DFT results

HfGeTe3 in No. 62, (101) surface | r²SCAN+D4 | surface energy 0.16 J/m²
L12 YPd3, (221) surface | r2SCAN | surface energy 1.64 J/m²
TiMoN2 in P63/mmc, (10-12) surface | r2SCAN | surface energy 1.15 J/m²
Y5Au2 in C2/c, (100) surface | r2SCAN | surface energy 1.19 J/m²